Computed values

1. Co2PdNi4 in R-3m: EAM (force field) C44 60.74 GPa, Voigt-Reuss-Hill Poisson ratio ν_VRH 0.326, speed of sound (longitudinal, polycrystalline) 5.333 km/s, S-wave velocity of the polycrystalline material 2.708 km/s, θD^el 398.4 K
2. MnCo₂Si in P4/mmm, neutral silicon-site vacancy, relative to the pure elements, supercell of 32 atoms: r2SCAN+rVV10 defect formation energy 4.24 eV
3. CaNiGa6 in P4/mmm, Zn substituting for Ga (5-fold site), 1 in 24: PBEsol+DMFT largest long-lived d-shell local moment in the paramagnetic state 0.030 μ_B, maximum short-time (τ = 0) d-shell moment 0.961 μ_B
4. (111) Sc₂Ir₆B surface in Fm3̄m, 18.4-Å-thick slab: HSE (remark: doubtful: it includes the strain energy of another functional's geometry) surface energy 2.74 J/m²
5. PdCoSb₄ in P2₁/c: r²SCAN D(E) averaged from about 0.4 eV below to about 0.4 eV above EF 0.454 states/eV per atom
6. (112̄0) BaMnP₂S₈ surface in P3̄, 8.7-Å-thick slab: HSEsol (remark: doubtful: the gap is so narrow that the bands may be crossed or inverted) calculated energy band gap 0.12 eV
7. CoRh₃Cu₄Al₈ in Imm2: HSE calculated energy band gap 0.00 eV
8. (110) TiAgZnIn surface in P4mm, 8.4-Å-thick slab: r²SCAN D(E) averaged from about 0.2 eV below to about 0.2 eV above EF 0.659 states/eV per atom